{"formula": "Li6GeSi2O9", "sg": "Cmc2_1, no. 36", "xc": "DFT (r2SCAN)", "density [g/cm3]": 2.90, "E_hull (compound itself excluded from the hull) [meV/atom]": 4, "E_coh [eV per atom]": 5.21}
{"formula": "YTcSi", "sg": "P4/nmm, no. 129", "xc": "DFT-PBEsol", "cell volume per atom [Å³ per atom]": 19.4}
{"formula": "Cs2LiYF6", "sg": "Fm-3m, no. 225", "xc": "r2SCAN, of the electrons alone, at long wavelengths", "optical index n": 1.526, "birefringence Δn": 0.000}
{"formula": "half-Heusler LiAlSn", "sg": "F-43m, no. 216", "xc": "DFT (r2SCAN)", "calculated smallest direct band-gap energy E_g,dir [eV]": 1.54}
{"formula": "Na7Lu3Ti2O12", "sg": "P2, no. 3", "xc": "hybrid DFT (HSE06)", "total magnetic moment per atom [μB per atom]": 0.00}
{"formula": "Sr2AsCl", "sg": "R-3m, no. 166", "xc": "r2SCAN+rVV10", "orientation-averaged dn/dp [10⁻³ per GPa]": 27.77, "largest stress-optical coefficient [per TPa]": 20.24, "maximum acousto-optic figure of merit M_2 for longitudinal waves [10⁻¹⁵ s³/kg]": 58.1}
{"formula": "NaPtIn2", "sg": "Fm-3m, no. 225", "xc": "DFT-PBE", "cell volume per atom [Å³ per atom]": 20.0}
{"formula": "rhombohedral KIO3", "xc": "DFT (r2SCAN)", "density [g/cm3]": 3.98, "E_hull (compound itself excluded from the hull) [meV/atom]": 8, "E_coh [eV per atom]": 3.11, "measured": "KIO3 (triclinic, P1): density 3.89 g/cm³"}
{"formula": "Be2GeO4", "sg": "I-42d", "xc": "hybrid DFT (HSE06)", "calculated band-gap energy [eV]": 6.02}
{"formula": "LiSO3F", "sg": "C2/m, no. 12", "xc": "hybrid DFT (HSE06)", "calculated smallest direct band-gap energy E_g,dir [eV]": 8.18}
{"formula": "SnBrF3", "sg": "P4/nmm, no. 129", "xc": "DD-r2SCANH with spin-orbit coupling", "DD-r²SCANH direct–fundamental gap difference E_g,dir − E_g [eV]": 0.00}
{"formula": "BaC6", "sg": "R-3m, no. 166", "xc": "DFT (r2SCAN)", "cell volume per atom [Å³ per atom]": 12.2}
{"formula": "Hf2PdH2", "sg": "I4/mmm, no. 139", "xc": "anisotropic Eliashberg theory in PBEsol", "anisotropic Eliashberg T_c [K]": 5.0}
{"formula": "As2Te2Se", "sg": "R-3m, no. 166", "case": "temperature: 600", "xc": "a constant relaxation time in r2SCAN", "undoped Seebeck coefficient at 600 K [μV/K]": -116}
{"formula": "Cd5(BO3)3Br", "sg": "Cm, no. 8", "xc": "hybrid DFT (HSE06)", "calculated smallest direct band-gap energy E_g,dir [eV]": 3.49}
{"formula": "RbSnIO6", "sg": "P312, no. 149", "xc": "DFT (r2SCAN)", "total magnetic moment per atom [μB per atom]": 0.00}